DFT results

r²SCAN+rVV10 gives one O2 molecule on a pristine isolated InSe monolayer (in the physisorbed state) (remark: the molecule can also react with the sheet) a centre-of-mass distance to the sheet's mid-plane of 5.69 Å, an acute angle between the molecule's axis and the sheet's normal of 81 degrees, an atoms-in-molecules (AIM) net charge of the molecule of -0.01 e, a d_min(O_mol–Se_sheet) of 3.61 Å, a d_min(O_mol–In_sheet) of 4.20 Å and a r_OO of the molecule of 1.223 Å. r²SCAN+rVV10 gives one N2 molecule on free-standing graphene with a hexavacancy formed by removing one six-membered ring (transition-state structure for through-plane transport) (remark: a lower path may be missing; the gas bonds to the opening on its way, and may stay there; the molecule can also react with the sheet) a centre-of-mass distance to the sheet's mid-plane of 1.33 Å, a lateral dist. from CoM to defect center of 1.02 Å, an acute angle between the molecule's axis and the sheet's normal of 90 degrees, an atoms-in-molecules (AIM) net charge of the molecule of -0.12 e, a d_min(N_mol–C_sheet) of 2.15 Å and a r_NN of the molecule of 1.124 Å. r²SCAN+rVV10 gives one O2 molecule on free-standing monolayer h-BN with a triangular nine-atom hole (six B and three N) whose 9 rim atoms each carry one H (in its physisorption well) a centre-of-mass distance to the sheet's mid-plane of 1.64 Å, a lateral dist. from CoM to defect center of 1.20 Å, an acute angle between the molecule's axis and the sheet's normal of 87 degrees, an atoms-in-molecules (AIM) net charge of the molecule of -0.02 e, a d_min(O_mol–H_sheet) of 2.58 Å and a d_min(O_mol–N_sheet) of 3.29 Å.